Calculated properties

Within r2SCAN, the Sn–vacancy pair (Sn_C–V_C) in carbon (Fd-3m) (net spin 1 μB at charge -1 and 0 μB at charge -2) (remark: such values missed their lab check) is found to have a structural relaxation energy of the q = -1 state from the atomic positions of the q = -2 state of 0.02 eV, a SHR in charge state -1, from the geometry of charge state -2 of 0.17, an effective phonon frequency ħΩ for charge state -1 in the -1/-2 configuration coordinate diagram of 110 meV, a structural relaxation energy of the q = -2 state from the atomic positions of the q = -1 state of 0.02 eV, a SHR in charge state -2, from the geometry of charge state -1 of 0.18 and an effective phonon frequency ħΩ for charge state -2 in the -1/-2 configuration coordinate diagram of 114 meV.
Within HSE06, O on As's site next to interstitial H in zinc-blende GaAs (F-43m) (net spin 1 μB at charge +1 and 0 μB at charge 0, in a metastable form at charge 0) (remark: one charge is never the lowest (negative U); it has rearranged away from the named sites; from an extrapolated curve; such values missed their lab check) is found to have a structural relaxation energy of the q = +1 state from the atomic positions of the q = 0 state of 0.89 eV.
Os at the Ga position (Os_Ga) in cubic gallium(III) phosphide (net spin 2 μB at charge -1 and 3 μB at charge -2) was studied in DD-r2SCAN (remark: the spin is unsure; such values missed their lab check), where its structural relaxation energy of the q = -1 state from the atomic positions of the q = -2 state equals 0.16 eV, its SHR in charge state -1, from the geometry of charge state -2 equals 7.8, its effective phonon frequency ħΩ for charge state -1 in the -1/-2 configuration coordinate diagram equals 19 meV, its structural relaxation energy of the q = -2 state from the atomic positions of the q = -1 state equals 0.15 eV, its SHR in charge state -2, from the geometry of charge state -1 equals 7.5 and its effective phonon frequency ħΩ for charge state -2 in the -1/-2 configuration coordinate diagram equals 18 meV.
A C–vacancy defect pair (C_N–V_Al) in w-aluminum nitride (net spin 1 μB at charge -1 and 0 μB at charge -2) was studied in HISS (remark: one charge is never the lowest (negative U); such values missed their lab check), where its structural relaxation energy of the q = -1 state from the atomic positions of the q = -2 state equals 0.82 eV, its SHR in charge state -1, from the geometry of charge state -2 equals 12, its effective phonon frequency ħΩ for charge state -1 in the -1/-2 configuration coordinate diagram equals 59 meV, its structural relaxation energy of the q = -2 state from the atomic positions of the q = -1 state equals 0.85 eV, its SHR in charge state -2, from the geometry of charge state -1 equals 12 and its effective phonon frequency ħΩ for charge state -2 in the -1/-2 configuration coordinate diagram equals 63 meV.
Within DD-r2SCAN, a N–vacancy defect pair (N_O–V_Ga) in β-gallia (on the Ga site with 4 O neighbours at a mean 1.84 Å and the O site with 3 Ga neighbours at a mean 1.87 Å, net spin 0 μB at charge -2 and 1 μB at charge -3) (remark: one charge is never the lowest (negative U); a lower electronic state was found; the pair isn't bound at some charges; such values missed their lab check) is found to have a structural relaxation energy of the q = -2 state from the atomic positions of the q = -3 state of 2.25 eV.
Within HISS, an Al–H defect pair (Al_Si–H_i) in beta-silicon nitride (P6_3/m) (net spin 0 μB at charge 0 and 1 μB at charge -1, in a metastable form at charge -1) (remark: one charge is never the lowest (negative U); from an extrapolated curve; such values missed their lab check) is found to have a structural relaxation energy of the q = -1 state from the atomic positions of the q = 0 state of 1.47 eV and a SHR in charge state -1, from the geometry of charge state 0 of 25.
A Ta–H defect pair (Ta_Hf–H_i) in ordered Hf0.5Zr0.5O2 (Pc) (net spin 1 μB at charge -1 and 0 μB at charge -2, in a metastable form at charge -2) was studied in r2SCAN (remark: from an extrapolated curve; such values missed their lab check), where its structural relaxation energy of the q = -2 state from the atomic positions of the q = -1 state equals 0.90 eV and its SHR in charge state -2, from the geometry of charge state -1 equals 33.
Within DD-r2SCAN, a Cu–vacancy defect pair (Cu_Zn–V_O) in wurtzite zinc(II) oxide (P6_3mc) (net spin 1 μB at charge 0 and 0 μB at charge -1) (remark: one charge is never the lowest (negative U); such values missed their lab check) is found to have a structural relaxation energy of the q = 0 state from the atomic positions of the q = -1 state of 1.09 eV, a SHR in charge state 0, from the geometry of charge state -1 of 59, an effective phonon frequency ħΩ for charge state 0 in the 0/-1 configuration coordinate diagram of 16 meV, a structural relaxation energy of the q = -1 state from the atomic positions of the q = 0 state of 1.13 eV, a SHR in charge state -1, from the geometry of charge state 0 of 45 and an effective phonon frequency ħΩ for charge state -1 in the 0/-1 configuration coordinate diagram of 22 meV.
Within HISS, Cr at the La position (Cr_La) in hexagonal lanthanum(III) oxide (P-3m1) (net spin 0 μB at charge +3 and 1 μB at charge +2) (remark: a lower electronic state was found; such values missed their lab check) is found to have a structural relaxation energy of the q = +3 state from the atomic positions of the q = +2 state of 1.26 eV, a SHR in charge state +3, from the geometry of charge state +2 of 38, an effective phonon frequency ħΩ for charge state +3 in the +3/+2 configuration coordinate diagram of 29 meV, a structural relaxation energy of the q = +2 state from the atomic positions of the q = +3 state of 1.28 eV, a SHR in charge state +2, from the geometry of charge state +3 of 38 and an effective phonon frequency ħΩ for charge state +2 in the +3/+2 configuration coordinate diagram of 30 meV.
Al on Zn's site next to a vacancy of In in InGaZnO4 (P2/m) (with its cations ordered, on the In site with 6 O neighbours at a mean 2.19 Å, net spin 1 μB at charge +1 and 2 μB at charge 0, in a metastable form at charge +1) was studied in HISS (remark: the same atoms are lower as another defect; may be a broken-symmetry spin state; one charge is never the lowest (negative U); the spin is unsure; such values missed their lab check), where its structural relaxation energy of the q = +1 state from the atomic positions of the q = 0 state equals 1.46 eV, its SHR in charge state +1, from the geometry of charge state 0 equals 48, its effective phonon frequency ħΩ for charge state +1 in the +1/0 configuration coordinate diagram equals 27 meV, its structural relaxation energy of the q = 0 state from the atomic positions of the q = +1 state equals 1.54 eV, its SHR in charge state 0, from the geometry of charge state +1 equals 44 and its effective phonon frequency ħΩ for charge state 0 in the +1/0 configuration coordinate diagram equals 32 meV.
Within r2SCAN, an O-site vacancy (V_O) in α-stannous oxide (P4/nmm) (net spin 1 μB at charge +1 and 0 μB at charge 0) (remark: one charge is never the lowest (negative U); from an extrapolated curve; such values missed their lab check) is found to have a structural relaxation energy of the q = +1 state from the atomic positions of the q = 0 state of 0.41 eV and a SHR in charge state +1, from the geometry of charge state 0 of 21.
Os at the Ti position (Os_Ti) in rutile (titania) (net spin 1 μB at charge -1 and 0 μB at charge -2) was studied in HSE06 (remark: the spin is unsure; depends on the cell's size; such values missed their lab check), where its structural relaxation energy of the q = -1 state from the atomic positions of the q = -2 state equals 0.50 eV, its SHR in charge state -1, from the geometry of charge state -2 equals 19, its effective phonon frequency ħΩ for charge state -1 in the -1/-2 configuration coordinate diagram equals 15 meV, its structural relaxation energy of the q = -2 state from the atomic positions of the q = -1 state equals 0.47 eV, its SHR in charge state -2, from the geometry of charge state -1 equals 16 and its effective phonon frequency ħΩ for charge state -2 in the -1/-2 configuration coordinate diagram equals 16 meV.
N on C's site next to a vacancy of C in 4H-SiC (P63mc) (on the hexagonal site of C and the quasi-cubic site of C, net spin 1 μB at charge 0 and 0 μB at charge -1) was studied in DD-r2SCAN (remark: such values missed their lab check), where its structural relaxation energy of the q = 0 state from the atomic positions of the q = -1 state equals 0.50 eV, its SHR in charge state 0, from the geometry of charge state -1 equals 9.8, its effective phonon frequency ħΩ for charge state 0 in the 0/-1 configuration coordinate diagram equals 46 meV, its structural relaxation energy of the q = -1 state from the atomic positions of the q = 0 state equals 0.55 eV, its SHR in charge state -1, from the geometry of charge state 0 equals 9.6 and its effective phonon frequency ħΩ for charge state -1 in the 0/-1 configuration coordinate diagram equals 52 meV.
Within DD-r2SCAN, a W–vacancy defect pair (W_Hf–V_Hf) in m-hafnium dioxide (net spin 1 μB at charge +1 and 0 μB at charge 0, in a metastable form at charge 0) (remark: one charge is never the lowest (negative U); such values missed their lab check) is found to have a structural relaxation energy of the q = +1 state from the atomic positions of the q = 0 state of 1.63 eV, a SHR in charge state +1, from the geometry of charge state 0 of 61, an effective phonon frequency ħΩ for charge state +1 in the +1/0 configuration coordinate diagram of 24 meV, a structural relaxation energy of the q = 0 state from the atomic positions of the q = +1 state of 1.67 eV, a SHR in charge state 0, from the geometry of charge state +1 of 54 and an effective phonon frequency ħΩ for charge state 0 in the +1/0 configuration coordinate diagram of 27 meV.
Within HSE06, F at the O position (F_O) in alpha-quartz germanium oxide (P3_121) (net spin 0 μB at charge +1 and 1 μB at charge 0) (remark: one charge is never the lowest (negative U); from an extrapolated curve; such values missed their lab check) is found to have a structural relaxation energy of the q = 0 state from the atomic positions of the q = +1 state of 1.94 eV.
Within HSE06, Cr at the Ti position (Cr_Ti) in tetragonal strontium titanium oxide (net spin 1 μB at charge +1 and 2 μB at charge 0) (remark: depends on the cell's size; may include a distortion of the host itself; such values missed their lab check) is found to have a structural relaxation energy of the q = +1 state from the atomic positions of the q = 0 state of 1.08 eV, a SHR in charge state +1, from the geometry of charge state 0 of 26, an effective phonon frequency ħΩ for charge state +1 in the +1/0 configuration coordinate diagram of 34 meV, a structural relaxation energy of the q = 0 state from the atomic positions of the q = +1 state of 1.24 eV, a SHR in charge state 0, from the geometry of charge state +1 of 31 and an effective phonon frequency ħΩ for charge state 0 in the +1/0 configuration coordinate diagram of 33 meV.
Within HISS, Pt at the In position (Pt_In) in zinc-blende indium(III) phosphide (net spin 2 μB at charge +1 and 3 μB at charge 0) (remark: the spin is unsure; such values missed their lab check) is found to have a structural relaxation energy of the q = +1 state from the atomic positions of the q = 0 state of 0.16 eV, a SHR in charge state +1, from the geometry of charge state 0 of 9.2, an effective phonon frequency ħΩ for charge state +1 in the +1/0 configuration coordinate diagram of 15 meV, a structural relaxation energy of the q = 0 state from the atomic positions of the q = +1 state of 0.18 eV, a SHR in charge state 0, from the geometry of charge state +1 of 10 and an effective phonon frequency ħΩ for charge state 0 in the +1/0 configuration coordinate diagram of 16 meV.
Au at the Mg position (Au_Mg) in magnesia (Fm-3m) (net spin 1 μB at charge 0 and 0 μB at charge -1) was studied in HSE06 (remark: such values missed their lab check), where its structural relaxation energy of the q = 0 state from the atomic positions of the q = -1 state equals 1.32 eV, its SHR in charge state 0, from the geometry of charge state -1 equals 21, its effective phonon frequency ħΩ for charge state 0 in the 0/-1 configuration coordinate diagram equals 54 meV, its structural relaxation energy of the q = -1 state from the atomic positions of the q = 0 state equals 1.43 eV, its SHR in charge state -1, from the geometry of charge state 0 equals 23 and its effective phonon frequency ħΩ for charge state -1 in the 0/-1 configuration coordinate diagram equals 54 meV.
An As–C defect pair (As_Si–C_O) in quartz (silicon dioxide) (P3_221) (net spin 0 μB at charge -1 and 1 μB at charge -2, in a metastable form at charge -1) was studied in r2SCAN (remark: it has rearranged away from the named sites; one charge is never the lowest (negative U); the pair isn't bound at some charges; from an extrapolated curve; such values missed their lab check), where its structural relaxation energy of the q = -2 state from the atomic positions of the q = -1 state equals 2.78 eV and its SHR in charge state -2, from the geometry of charge state -1 equals 93.
Within HSE06, interstitial N in alpha-Al2O3 (R-3c) (net spin 1 μB at charge 0 and 0 μB at charge -1, in a metastable form at charge -1) (remark: such values missed their lab check) is found to have a structural relaxation energy of the q = 0 state from the atomic positions of the q = -1 state of 1.62 eV, a SHR in charge state 0, from the geometry of charge state -1 of 24, an effective phonon frequency ħΩ for charge state 0 in the 0/-1 configuration coordinate diagram of 62 meV, a structural relaxation energy of the q = -1 state from the atomic positions of the q = 0 state of 1.62 eV, a SHR in charge state -1, from the geometry of charge state 0 of 24 and an effective phonon frequency ħΩ for charge state -1 in the 0/-1 configuration coordinate diagram of 61 meV.
F at the O position (F_O) in cubic yttrium(III) oxide (Ia-3) (net spin 0 μB at charge +1 and 1 μB at charge 0) was studied in HISS (remark: from an extrapolated curve; such values missed their lab check), where its structural relaxation energy of the q = 0 state from the atomic positions of the q = +1 state equals 1.40 eV and its SHR in charge state 0, from the geometry of charge state +1 equals 37.
Within DD-r2SCAN, a Zn–vacancy defect pair (Zn_Ga–V_Ga) in hexagonal gallium(III) nitride (net spin 0 μB at charge 0 and 1 μB at charge -1, in a metastable form at charge -1) (remark: the same atoms are lower as another defect; such values missed their lab check) is found to have a structural relaxation energy of the q = 0 state from the atomic positions of the q = -1 state of 1.01 eV, a SHR in charge state 0, from the geometry of charge state -1 of 22, an effective phonon frequency ħΩ for charge state 0 in the 0/-1 configuration coordinate diagram of 42 meV, a structural relaxation energy of the q = -1 state from the atomic positions of the q = 0 state of 1.01 eV, a SHR in charge state -1, from the geometry of charge state 0 of 24 and an effective phonon frequency ħΩ for charge state -1 in the 0/-1 configuration coordinate diagram of 39 meV.
Within DD-r2SCAN, an As–Cl defect pair (As_Si–Cl_i) in diamond cubic silicon (Fd-3m) (net spin 0 μB at charge +2 and 1 μB at charge +1) (remark: one charge is never the lowest (negative U); the pair isn't bound at some charges; such values missed their lab check) is found to have a structural relaxation energy of the q = +2 state from the atomic positions of the q = +1 state of 0.26 eV, a SHR in charge state +2, from the geometry of charge state +1 of 10, an effective phonon frequency ħΩ for charge state +2 in the +2/+1 configuration coordinate diagram of 26 meV, a structural relaxation energy of the q = +1 state from the atomic positions of the q = +2 state of 0.17 eV, a SHR in charge state +1, from the geometry of charge state +2 of 8.4 and an effective phonon frequency ħΩ for charge state +1 in the +2/+1 configuration coordinate diagram of 20 meV.
Within HSE06, La on Hf's site in HfSiO4 (I41/amd) (net spin 1 μB at charge 0 and 0 μB at charge -1) (remark: from an extrapolated curve; such values missed their lab check) is found to have a structural relaxation energy of the q = -1 state from the atomic positions of the q = 0 state of 1.45 eV and a SHR in charge state -1, from the geometry of charge state 0 of 41.
Within HISS, Pb at the Zn position (Pb_Zn) in sphalerite zinc(II) selenide (net spin 0 μB at charge +2 and 1 μB at charge +1) (remark: such values missed their lab check) is found to have a structural relaxation energy of the q = +2 state from the atomic positions of the q = +1 state of 0.43 eV, a SHR in charge state +2, from the geometry of charge state +1 of 19, an effective phonon frequency ħΩ for charge state +2 in the +2/+1 configuration coordinate diagram of 21 meV, a structural relaxation energy of the q = +1 state from the atomic positions of the q = +2 state of 0.49 eV, a SHR in charge state +1, from the geometry of charge state +2 of 22 and an effective phonon frequency ħΩ for charge state +1 in the +2/+1 configuration coordinate diagram of 21 meV.
La at the Ca position (La_Ca) in fluorite calcium fluoride (net spin 0 μB at charge -1 and 1 μB at charge -2) was studied in r2SCAN (remark: one charge would lose its carrier to a band; such values missed their lab check), where its structural relaxation energy of the q = -1 state from the atomic positions of the q = -2 state equals 1.03 eV, its SHR in charge state -1, from the geometry of charge state -2 equals 21, its effective phonon frequency ħΩ for charge state -1 in the -1/-2 configuration coordinate diagram equals 41 meV, its structural relaxation energy of the q = -2 state from the atomic positions of the q = -1 state equals 0.97 eV, its SHR in charge state -2, from the geometry of charge state -1 equals 20 and its effective phonon frequency ħΩ for charge state -2 in the -1/-2 configuration coordinate diagram equals 40 meV.
Within DD-r2SCAN, C in an interstitial position (C_i) in baddeleyite (zirconium oxide) (net spin 1 μB at charge -1 and 0 μB at charge -2, in a metastable form at charge -1) (remark: one charge is never the lowest (negative U); such values missed their lab check) is found to have a structural relaxation energy of the q = -1 state from the atomic positions of the q = -2 state of 1.11 eV, a SHR in charge state -1, from the geometry of charge state -2 of 27, an effective phonon frequency ħΩ for charge state -1 in the -1/-2 configuration coordinate diagram of 35 meV, a structural relaxation energy of the q = -2 state from the atomic positions of the q = -1 state of 1.14 eV, a SHR in charge state -2, from the geometry of charge state -1 of 24 and an effective phonon frequency ħΩ for charge state -2 in the -1/-2 configuration coordinate diagram of 41 meV.
An O-site vacancy (V_O) in rutile stannic oxide (net spin 0 μB at charge +2 and 1 μB at charge +1) was studied in DD-r2SCAN (remark: such values missed their lab check), where its structural relaxation energy of the q = +2 state from the atomic positions of the q = +1 state equals 1.03 eV, its SHR in charge state +2, from the geometry of charge state +1 equals 33, its effective phonon frequency ħΩ for charge state +2 in the +2/+1 configuration coordinate diagram equals 25 meV, its effective phonon frequency ħΩ for charge state +1 in the +2/+1 configuration coordinate diagram equals 24 meV and its photoluminescence linewidth at 0 K for recombination of a valence-band hole with the defect in charge state +1 equals 0.49 eV.
Ti on Zn's site in zinc-blende ZnS (F-43m) (net spin 0 μB at charge +2 and 1 μB at charge +1) was studied in HSE06 (remark: such values missed their lab check), where its structural relaxation energy of the q = +2 state from the atomic positions of the q = +1 state equals 0.48 eV, its SHR in charge state +2, from the geometry of charge state +1 equals 15, its effective phonon frequency ħΩ for charge state +2 in the +2/+1 configuration coordinate diagram equals 30 meV, its structural relaxation energy of the q = +1 state from the atomic positions of the q = +2 state equals 0.50 eV, its SHR in charge state +1, from the geometry of charge state +2 equals 16 and its effective phonon frequency ħΩ for charge state +1 in the +2/+1 configuration coordinate diagram equals 30 meV.
Within r2SCAN, Ge at the Si position (Ge_Si) in disilicon dinitride oxide (Cmc2_1) (net spin 0 μB at charge 0 and 1 μB at charge -1) (remark: one charge is never the lowest (negative U); such values missed their lab check) is found to have a structural relaxation energy of the q = 0 state from the atomic positions of the q = -1 state of 2.21 eV, a SHR in charge state 0, from the geometry of charge state -1 of 59, an effective phonon frequency ħΩ for charge state 0 in the 0/-1 configuration coordinate diagram of 34 meV, an effective phonon frequency ħΩ for charge state -1 in the 0/-1 configuration coordinate diagram of 37 meV and a photoluminescence linewidth at 0 K for recombination of a valence-band hole with the defect in charge state -1 of 0.70 eV.